First-principles data

| crystal | symmetry | functional | lattice constant a [Å] | lattice constant b [Å] | lattice constant c [Å] |
|---|---|---|---|---|---|
| monoclinic CaScCuSe3 | P21/m | DFT-r2SCAN | 7.958 | 3.890 | 8.824 |